DFT results

crystal; system; theory; remark; result
a free-standing (110) film of 7 cation layers cut from polar orthorhombic (Pca21) Hf0.5Zr0.5O2; polar axis c, Hf and Zr in alternate planes, bare; r2SCAN+rVV10; not checked against measurements; "mean bond length in cation layer 1 (counted from the face with the higher vacuum level) 2.039 Å; mean bond length in cation layer 2 (counted from the face with the higher vacuum level) 2.140 Å; mean bond length in cation layer 3 (counted from the face with the higher vacuum level) 2.138 Å; mean bond length in cation layer 4 (counted from the face with the higher vacuum level) 2.140 Å; mean bond length in cation layer 5 (counted from the face with the higher vacuum level) 2.136 Å; mean bond length in cation layer 6 (counted from the face with the higher vacuum level) 2.132 Å"
a free-standing (001) film of 4 cation layers cut from monoclinic (P21/c) HfO2; bare; r2SCAN+rVV10; not checked against measurements; "mean bond length in cation layer 1 (counted from the surface, mean of both faces) 2.050 Å; mean bond length in cation layer 2 (counted from the surface, mean of both faces) 2.106 Å"
freestanding ZrO₂ membrane with (001) faces and 4 cation layers, derived from the tetragonal P42/nmc polymorph; pristine surface, indexed using lattice parameters 3.6, 3.6 and 5.2 Å; r2SCAN+rVV10; not checked against measurements; "mean bond length in cation layer 1 (counted from the surface, mean of both faces) 2.050 Å; mean bond length in cation layer 2 (counted from the surface, mean of both faces) 2.105 Å"